| formula | symmetry | theory | result |
|---|---|---|---|
| CoNi2 | C2/m | DFT-PBEsol | a 12.71 angstrom; length of lattice vector b 2.443 angstrom; lattice parameter c 4.251 angstrom; density ρ 9.411 g cm⁻³; average nearest-neighbour interatomic distance 2.427 angstrom; conventional-cell β 109.5 ° |
| PZT 50/50 | Pm | DFT-PBE | a 4.034 angstrom; length of lattice vector b 7.987 angstrom; lattice parameter c 4.450 angstrom |